Calculated properties

## transition state 2 of the aqueous-phase Ge(OH)F2-OGe(OH)3 + HF reaction (Ge–O scission, cluster model of GeO2), 3 further explicit waters, etchant at 1 mol/L, associative path; at this point: Ge-O forms
ωB97M-V/SMD//B3LYP-D4 results
Wiberg bond index of the Ge–O bond to the leaving group: 0.69
IAO-derived charge of the germanium center: 1.85 e
q_IAO(leaving O): -0.94 e
Wiberg bond order of the Ge–O bond being formed: 0.04

## amorphous Al2O3 surface with an OH density of 7.2 nm⁻², Mo(CO)6 adsorbed on a full inhibitor layer of hexafluoroacetylacetone (enol) (bound by Hhfac + OH* → C5HO2F6* + H2O; 2.7 per nm²), supercell area 1.11 nm², p_gas = 10 Pa
transition-state theory on r2SCAN+rVV10 results
remark: not checked against measurements; one patch of a glass that a learned potential made; the slab has a lower form; with estimated vibrations
log₁₀ of the equilibrium fractional surface coverage of the undissociated molecule at 250 °C, reactions excluded: -8.1

## an O vacancy near the interface of amorphous HfO2 on monolayer WS2, 1.1 Å into the amorphous HfO2 from interface 1, total charge +2, reaction: H in the O vacancy + H on a nearby anion → the vacancy + H2
HISS results
remark: one path at one site in one model; may include a change elsewhere in the stack; the reactants have a lower arrangement; not checked against measurements
forward reaction barrier: 1.25 eV
reaction energy (negative = exothermic): -0.02 eV

## amorphous SiO2 with one OH group to six Si (modelled as Si36O75H6), reaction Si-O + HF → Si-F + H-O of one molecule with one Si-O bond, at one 1.61 Å bond picked as typical, with the attacked Si bonded to 4 O, and the leaving O to 2 Si at an angle of 156° to the bond
r2SCAN on r2SCAN+rVV10 geometries results
remark: barely checked against measurements; the glass is a bond-switching model; probably about 0.2 eV too low, to judge by coupled cluster on molecules; the attacked bond doesn't fully break
relative TS energy ΔE_TS (w.r.t. the gas-phase reactant and guest-free glass): 1.17 eV
reaction barrier measured from the molecule's most stable state beside the bond: 1.25 eV

## bixbyite In2O3, Pd_In defect, most favourable atomic arrangement for each defect charge
DD-r2SCAN results
remark: the supercell may bias an open shell's anisotropy; not checked against measurements
lowest principal elastic dipole moment at charge 0 (positive sign: defect expands the lattice): -7.0 eV
intermediate principal elastic dipole component, charge 0 (sign convention: positive = expansive): -3.8 eV
largest eigenvalue of the defect force-dipole tensor at charge 0 (positive when the defect expands the lattice): -1.3 eV

## ZnGaInO4 (P2/m, no. 10), Mn_Ga defect, ordered cation arrangement, net magnetization 2 μB (q = +2), 3 μB (q = +1)
r2SCAN results
remark: one charge would lose its carrier to a band; from an extrapolated curve; such barriers missed their lab check, and real ones can be far lower
Marcus activation energy for electron capture by the defect in charge state +2: 0.25 eV
activation barrier for capture of a hole at charge +1, Marcus model: 0.29 eV

## TiC (Fm-3m, no. 225), Pt_Ti defect
r2SCAN results
Pt Bader charge: 0.46 e
Pt site moment, m(Pt): 0.0 μB
Ω_rel: 0.9 Å^3
shortest platinum-carbon distance: 2.19 Å

## a free-standing (001) film of 3 cation layers cut from polar orthorhombic (Pca21) ZrO2, polar axis c, with 2 H2O taken up on each face and 1 × (H⁺ taken off on the positive face and H⁺ added on the negative face) per 27 Å² cell
r2SCAN on r2SCAN+rVV10 geometries results
remark: not checked against measurements
E_surf (mean of both faces, relative to the crystal and free H2O at 0 K): -0.23 J/m^2
E_rel w.r.t. monoclinic P21/c bulk and H2O(g) at 0 K: -75.8 meV per cation
E(parent bulk) − E(monoclinic P21/c bulk): 50.0 meV per cation